We ran r²SCAN+rVV10 on a C atom (in C6H15HfO3; bonded to 2 H, O and C; one of 3 alike) of the adsorbed product of the step O-H* + Hf(OEt)4 → O-Hf(OEt)3* + EtOH on α-cristobalite SiO2(101) surface with 4.9 single silanol groups per nm² (surface coverage 0.61 nm⁻²) (remark: the product may have lower forms) and found that its C–H bond length is 1.10 Å, its C–O bond length is 1.41 Å, its r(C-C) is 1.52 Å and its Δz above the uppermost heavy atom of the adsorbate-free surface is 2.9 Å.
When Si on Co's site in CoSi2 [Fm-3m] is calculated with r²SCAN + dilute-defect thermodynamics (remark: not checked against measurements), the apparent activation energy of defect formation at 300 °C in the perfectly stoichiometric compound is 0.57 eV, the E_f^eff (300 °C, 0.2 at.% excess Co) is 1.51 eV and the E_f^eff (300 °C, 0.2 at.% excess Si) is 0.00 eV.
When anatase TiO2 with 2 Si for Ti in 8 formula units (one quasi-random cell, stress-free, space group C2/m, the ideal anatase cell's axes a ≤ b, single domain at 0 K and fixed strain) is calculated with LDA (remark: the same calculation in r2SCAN+rVV10 missed its lab check), the minimum eigenvalue of the total (electronic + ionic) dielectric tensor is 21.6, the second-largest principal static dielectric constant is 30.5 and the maximum static dielectric eigenvalue ε_max is 32.1.
We ran r²SCAN on an In atom (with a share of the trapped electrons; neighbours O at 2.16, 2.23, 2.32 and 2.39 Å; nearest metal Ga at 3.30 Å; 3.45 Å from the defect) at interstitial H (charge -1; as a hydroxyl; nearest metals Ga at 2.4 Å, Ga at 2.5 Å, Ga at 2.7 Å, In at 2.8 Å and Ga at 2.9 Å) in amorphous InGaZnO4 (remark: not checked against measurements; a learned potential made the glass; it may ionize in a larger cell; metals trap two of the electrons, and in HSE06 such forms are almost never as stable as charge +1; without the cell's charged background, about 0.2 eV higher per unit of positive charge; with the core hole its sign may differ) and found that its ΔE_B(In 1s, initial state) with respect to the pristine-film In average is 0.21 eV and its change in the atom's initial-state In 1s binding energy on introducing the defect is -0.21 eV.
We ran scalar-relativistic r²SCAN on the Co + Os system (two neutral atoms in free space) (lowest-energy state found, ratio of the interatomic potential to the unscreened nuclear repulsion) (remark: not checked against measurements; r2SCAN's free Co atom has a configuration that isn't the lowest in CCSD(T); lacks spin-orbit coupling, which matters here) and found that its interatomic screening function at 1.6 Å separation is 0.000149, its interatomic screening function at 1.8 Å separation is -9.62e-05 and its interatomic screening function at 2 Å separation is -0.000189.
We ran r²SCAN+rVV10 on Br2 adsorbed on bare Ru(0001) (coverage 0.99 per nm², reacted: split into 2 × Br (on Ru), 1 Br-Br bond opened) (remark: this method missed its lab check) and found that its reactive chemisorption energy, gas-phase reference (negative = exothermic) is -5.57 eV.
When the recoil ejection of F from the surface of H-terminated Si(100)-(2×1) (initially one H per dimer atom) with 3.4 H atoms per nm² replaced by F (primary knock-on atom F in the topmost position, 1 F–Si bond to the slab, directed along the normal toward vacuum, 1.18 nm² cell, 0 K) is calculated with r²SCAN molecular dynamics (remark: this method missed its lab check on differences between elements' cohesive energies), the recoil energy threshold is 6.71 eV and the threshold recoil energy / frozen-atom removal energy is 1.16.
When a CH3O adlayer on the Al-terminated γ-TiAl(110) surface (lateral cell area: 1.37 nm²) is calculated with rev-vdW-DF2, the work function for an areal density of 0.7 adsorbates per nm² is 3.94 eV, the average net Bader charge on each adsorbate at 0.7 nm^-2 is -0.97 e, the work function for an areal density of 2.9 adsorbates per nm² is 3.23 eV, the average net Bader charge on each adsorbate at 2.9 nm^-2 is -0.92 e, the work function for an areal density of 4.4 adsorbates per nm² is 2.88 eV and the average net Bader charge on each adsorbate at 4.4 nm^-2 is -0.93 e.
We ran HSE06 on V_In with 3 added H near the a-HfO2/a-In3GaZn2O8 interface (3.2 Å into the a-In3GaZn2O8 from interface 1) (remark: one site in one model; not checked against measurements) and found that its passivation reaction energy referenced to H2 molecules, with the Fermi level at mid-gap of amorphous In3GaZn2O8 (negative = exothermic) is -6.48 eV.
We ran PBEsol on the band of the rock of CH3 bonded to C (mixed with the C-C stretch of CH2 bonded to C and Si; C-C stretch of CH3 bonded to C; the lower in wavenumber of 2 such; one mode per cell) at the reacting site after the step N-H* + Si(nPr)Cl3 → N-Si(nPr)Cl2* + HCl on β-Si3N4(0001) (NH2: 6.0 nm⁻², NH: 6.0 nm⁻²) (A_cell = 1.5 nm²) (remark: such values missed their lab check in r2SCAN+rVV10; the product may have lower forms) and found that its wave number (harmonic) is 889 cm-1.
When the reaction Mg (adatom) + In (top layer) → Mg (top layer) + In (adatom) (an adatom's exchange into the top layer) on bare InAs(110) surface (lateral cell area of 1.57 nm²) is calculated with HSE06-D3(BJ)//r²SCAN+rVV10 (remark: not checked against measurements), the activation energy E_a is 0.98 eV and the backward reaction barrier is 1.74 eV.
When P in place of one Ta atom 1.2 Å below the Si-terminated TaSi2(10-12) surface (P relaxes off the site) is calculated with rev-vdW-DF2 (remark: this method missed its lab check on pure metals; metastable, as the impurity lies lower away from the site; reference state: metastable, as a structure with a displaced host atom lies lower), the segregation energy ΔE_seg referenced to a like site 4.2 Å beneath the surface (negative values favour this site) is -1.54 eV.
We ran transition-state theory on optB88-vdW//r²SCAN+rVV10 on bis(cyclopentadienyl)dihydridomolybdenum adsorbed on amorphous MoO3 with 4.1 OH per nm² (a model of molybdenum's native oxide) (1.46 nm² cell) (remark: not checked against measurements; one patch of a glass that a learned potential made) and found that its Arrhenius E_des for intact molecular desorption at 250 °C is 1.84 eV, its log10(k_des/s⁻¹) for molecular desorption at 150 °C is -3.3, its log10(k_des/s⁻¹) for molecular desorption at 250 °C is 0.9, its log10(k_des/s⁻¹) for molecular desorption at 350 °C is 3.7 and its log10(k_des/s⁻¹) for molecular desorption at 450 °C is 5.8.
We ran r²SCAN ΔSCF on an In atom (neighbours O at 2.03, 2.07, 2.12, 2.15 and 2.26 Å; nearest metal Ga at 2.97 Å) in a-In–Ga–Zn–O with cation ratio In:Ga:Zn = 1:4:1 (undefected host, quenched structure no. 1) (remark: not checked against measurements; a learned potential made the glass) and found that its In 3d XPS binding energy shift vs. the mean over In atoms in the defect-free film is 0.01 eV.
We ran r²SCAN+rVV10 on the reconstructed clean β-Ga2O3(010) surface after adsorption of 2.9 H/nm² (A = 1.37 nm² per surface cell) (remark: a rebuilt layer, which a real surface needn't reach) and found that its shift of the vacuum level from the unmodified surface, relative to the potential deep in the slab is -0.88 eV.
We ran transition-state theory on rev-vdW-DF2//r²SCAN+rVV10 (no better than guessing on published processes) on the initial uptake of bis(2,4-dimethylpentadienyl)ruthenium after the inhibitor acetic acid (100 Pa; a full layer wherever it stays) on clean Ru(0001) vs. a-Si3N4 bearing 4.3 NH2/nm² and 4.3 NH/nm² (partial pressure of the precursor: 10 Pa) (remark: this method missed its lab check on sticking probabilities; first steps on ideal surfaces, not a film's selectivity; one patch of a glass that a learned potential made; the slab has a lower form; this approach missed its lab check on selectivity; uptake on Ru(0001) is rough; uptake on Si3N4 is rough) and found that its log10 of the uptake rate ratio of Ru(0001) to Si3N4 at 150 °C is -14.8, its log10 of the uptake rate ratio of Ru(0001) to Si3N4 at 250 °C is -12.1 and its log10 of the uptake rate ratio of Ru(0001) to Si3N4 at 350 °C is -10.2.
We ran RPBE//r²SCAN+rVV10 on the reaction AlBr2* + F* → Al vacancy + AlFBr2(g) at a top Al atom (originally bonded to 3 F and 3 O) on α-Al2O3(0001) slab with a fluorinated surface holding 10.2 F per nm² (rebuilt surface structure, A_cell = 1.37 nm²) (remark: not checked against measurements; the starting site has a lower form; the surface has many rebuilt forms, and lower ones may exist) and found that its energy required for desorption of the etch product is 2.44 eV.
When bis(tert-butylimido)bis(dimethylamido)molybdenum adsorbed on Cu2O(100) with bridging OH at an areal density of 5.6/nm², standing in for copper's native oxide (slab cell with a surface area of 1.43 nm²) is calculated with transition-state theory on optB88-vdW//r²SCAN+rVV10 (remark: not checked against measurements), the Arrhenius E_des for intact molecular desorption at 250 °C is 1.30 eV, the log10(k_des/s⁻¹) for molecular desorption at 150 °C is 5.4, the log10(k_des/s⁻¹) for molecular desorption at 250 °C is 8.4, the log10(k_des/s⁻¹) for molecular desorption at 350 °C is 10.4 and the log10(k_des/s⁻¹) for molecular desorption at 450 °C is 11.8.
When a suspended 0.58 nm diameter [100]-oriented nanowire of rhodium aluminide (RhAl) [Pm-3m] (6 atoms/cell, cell formula Al3Rh3, 300 K, I ∥ wire axis) is calculated with PBEsol on rescaled r²SCAN geometries (remark: not checked against measurements), the ballistic conductance G_b is 3.28 G₀, the ballistic conductance per unit cross-sectional area is 0.960 ×10¹⁵ S/m², the conductance per unit cross section relative to bulk in the ballistic limit is 1.99 and the fraction of bulk conductivity at the same constant scattering time is 1.43.
When a substrate-free Hf0.5Zr0.5O2 film 8 cation layers thick, cut parallel to the (112) plane of the tetragonal P42/nmc crystal (3 peroxo-type O adatom(s) per 37 Å² surface cell on each side, layer-by-layer Hf/Zr ordering, indices of the 3.6 × 3.6 × 5.2 Å bulk cell) is calculated with r²SCAN+rVV10 (remark: not checked against measurements; it may have no barrier to the lower form; rough, as the bare film leaves this phase; only metastable), the adsorption energy per O atom as peroxide, relative to the bare film and O2 (negative if favorable) is 0.386 eV.
We ran rev-vdW-DF2 on lone cesium atom on a free-standing one-layer 1H-NbS2 membrane with one missing S atom in the top face (adsorption minimum, atom coming from beneath the sheet) (remark: the same calculation in r2SCAN+rVV10 missed its lab check) and found that its out-of-plane position relative to the sheet center plane is -4.11 Å.
When gaseous AlMe(iPr) (name: isopropyl(methyl)aluminium) is calculated with PBE0-D3(BJ)//ωB97X-D3(BJ), the AIE is 6.08 eV.
When glide on (11-22) with slip vector 1/3[-1-123] in cadmium selenide (CdSe) [P6_3mc] (cut between adjacent atomic planes with a spacing of 1.39 Å) is calculated with HSE06 on r²SCAN geometries (remark: not checked against measurements), the γ_usf, relaxed parallel as well as perpendicular to the slip plane is 751 mJ/m².
We ran PBEsol on cleavage along a (0001) plane doped with Nb at Co sites in cobalt (Co) [P6_3/mmc] (4.78 Nb atoms/nm² (1 per 4 primitive surface cells), charge-neutral supercell, cleaved between atomic layers 1.98 Å apart) and found that its traction at a rigid opening displacement of 2.2 Å is 6.40 GPa.